First-principles data

CuAgAsP3 (P21/c), temperature: 300 / derived from AMSET without the carriers' screening of phonons (r²SCAN's bands fitted to HSE06's, with spin-orbit coupling), and from the phonons' Boltzmann equation (r²SCAN+rVV10) / peak p-type ZT at 600 K with the lattice thermal conductivity scaled from 300 K 2.18
Na2MgSi (No. 216) / derived from AMSET without the carriers' screening of phonons (r²SCAN's bands fitted to HSE06's, with spin-orbit coupling), and from the phonons' Boltzmann equation (r²SCAN+rVV10) / peak p-type ZT at 600 K with the lattice thermal conductivity scaled from 300 K 1.42